Computed values

- alpha-quartz silicon dioxide (P3_221), C_Si-Cu_i complex, charge 0, spin 1/2, about C2 symmetry, nucleus: O with 2 Si at 1.61 Å, 3.14 Å from the atom with the most spin, mean of 2 alike: HSE06 isotropic ¹⁷O hyperfine coupling a -0.98 MHz, axial ¹⁷O hyperfine coupling b (A∥ = a + 2b) -0.57 MHz, quadrupole coupling eQVzz/h of ¹⁷O -5.46 MHz, field-gradient asymmetry η 0.17, net spin on the atom (in its Voronoi cell) 0.003 electrons, net p spin on the atom (in its PAW sphere) 0.002 electrons
- HfO2 (Pca21), interstitial O, charge +1, spin 1/2, about C1 symmetry, nucleus: O with 3 Hf at 2.06 to 2.16 Å, 3.38 Å from the atom with the most spin: HSE06 (remark: this charge is never the stable one; the electron may be partly the host's own) isotropic ¹⁷O hyperfine coupling a -4.42 MHz, axial ¹⁷O hyperfine coupling b (A∥ = a + 2b) -3.98 MHz, quadrupole coupling eQVzz/h of ¹⁷O 1.84 MHz, field-gradient asymmetry η 0.59, net spin on the atom (in its Voronoi cell) 0.022 electrons, net s spin on the atom (in its PAW sphere) 0.001 electrons